Crystal & Space group & Functional & Result & measured \\
\hline
CoSn2 & I4/mcm & DFT (r2SCAN) & mean linear thermal expansion (1000 K) 17.7 ppm/K & - \\
YCoGe & Pnma & DFT (r2SCAN) & mean linear thermal expansion (100 K) 8.2 ppm/K; mean linear thermal expansion (200 K) 11.3 ppm/K; mean linear thermal expansion (300 K) 12.1 ppm/K; mean linear thermal expansion (400 K) 12.4 ppm/K; mean linear thermal expansion (500 K) 12.6 ppm/K; mean linear thermal expansion (700 K) 12.7 ppm/K & - \\
sinoite (Si$_{2}$ON$_{2}$) & - & DFT (r2SCAN) & mean linear thermal expansion (1000 K) 3.3 ppm/K; mean linear thermal expansion (1300 K) 3.5 ppm/K & - \\
Si3C & P-4m2 & DFT (r2SCAN) & mean linear thermal expansion (100 K) 0.0 ppm/K; mean linear thermal expansion (200 K) 1.6 ppm/K; mean linear thermal expansion (300 K) 3.0 ppm/K; mean linear thermal expansion (400 K) 3.8 ppm/K; mean linear thermal expansion (500 K) 4.2 ppm/K; mean linear thermal expansion (700 K) 4.7 ppm/K & - \\
tetragonal YBi$_{2}$Cu$_{2}$O$_{4}$Se$_{2}$ & No. 139 & r2SCAN+rVV10 & mean linear thermal expansion (1000 K) 13.5 ppm/K; mean linear thermal expansion (1300 K) 13.5 ppm/K & - \\
tetragonal Sr$_{2}$MnGe$_{2}$O$_{7}$ & No. 113 & r2SCAN+U & mean linear thermal expansion (100 K) 8.7 ppm/K; mean linear thermal expansion (200 K) 11.4 ppm/K; mean linear thermal expansion (300 K) 12.6 ppm/K; mean linear thermal expansion (400 K) 13.2 ppm/K; mean linear thermal expansion (500 K) 13.6 ppm/K; mean linear thermal expansion (700 K) 14.0 ppm/K & - \\
inverse spinel Zn$_{2}$SnO$_{4}$ & No. 74 & DFT (r2SCAN) & mean linear thermal expansion (1000 K) 9.2 ppm/K; mean linear thermal expansion (1300 K) 9.3 ppm/K & - \\
chalcopyrite-ordered InGaAs$_{2}$ & - & r2SCAN+rVV10 & mean linear thermal expansion (1000 K) 6.4 ppm/K; mean linear thermal expansion (1300 K) 6.4 ppm/K & - \\
rhombohedral Ni$_{3}$TeO$_{6}$ & No. 146 & r2SCAN+U & mean linear thermal expansion (1000 K) 9.6 ppm/K; mean linear thermal expansion (1300 K) 9.7 ppm/K & - \\
alpha-Zr & - & DFT (r2SCAN) & mean linear thermal expansion (100 K) 4.4 ppm/K; mean linear thermal expansion (200 K) 5.7 ppm/K; mean linear thermal expansion (300 K) 6.0 ppm/K; mean linear thermal expansion (400 K) 6.2 ppm/K; mean linear thermal expansion (500 K) 6.3 ppm/K; mean linear thermal expansion (700 K) 6.4 ppm/K & linear thermal expansion coefficient 5.85 10⁻⁶/K (hcp, 293 K) \\
Mg3V2O8 & R-3m & DFT (r2SCAN) & mean linear thermal expansion (100 K) 2.9 ppm/K; mean linear thermal expansion (200 K) 6.9 ppm/K; mean linear thermal expansion (300 K) 8.8 ppm/K; mean linear thermal expansion (400 K) 9.8 ppm/K; mean linear thermal expansion (500 K) 10.4 ppm/K; mean linear thermal expansion (700 K) 10.9 ppm/K & - \\
hexagonal VSe & No. 194 & DFT (r2SCAN) & mean linear thermal expansion (100 K) 6.5 ppm/K; mean linear thermal expansion (200 K) 10.1 ppm/K; mean linear thermal expansion (300 K) 11.1 ppm/K; mean linear thermal expansion (400 K) 11.4 ppm/K; mean linear thermal expansion (500 K) 11.6 ppm/K; mean linear thermal expansion (700 K) 11.8 ppm/K & - \\
orthorhombic SrCaSn & No. 62 & DFT (r2SCAN) & mean linear thermal expansion (100 K) 12.7 ppm/K; mean linear thermal expansion (200 K) 15.0 ppm/K; mean linear thermal expansion (300 K) 15.5 ppm/K; mean linear thermal expansion (400 K) 15.7 ppm/K; mean linear thermal expansion (500 K) 15.8 ppm/K; mean linear thermal expansion (700 K) 15.9 ppm/K & - \\
cubic Ti$_{2}$C & No. 227 & DFT (r2SCAN) & mean linear thermal expansion (1000 K) 5.7 ppm/K; mean linear thermal expansion (1300 K) 5.7 ppm/K & - \\
orthorhombic Sc$_{3}$S & No. 63 & DFT (r2SCAN) & mean linear thermal expansion (100 K) 7.1 ppm/K; mean linear thermal expansion (200 K) 11.2 ppm/K; mean linear thermal expansion (300 K) 12.4 ppm/K; mean linear thermal expansion (400 K) 12.8 ppm/K; mean linear thermal expansion (500 K) 13.1 ppm/K; mean linear thermal expansion (700 K) 13.3 ppm/K & - \\
rhombohedral GaAlP$_{2}$ & No. 160 & DFT (r2SCAN) & mean linear thermal expansion (1000 K) 5.6 ppm/K; mean linear thermal expansion (1300 K) 5.7 ppm/K & - \\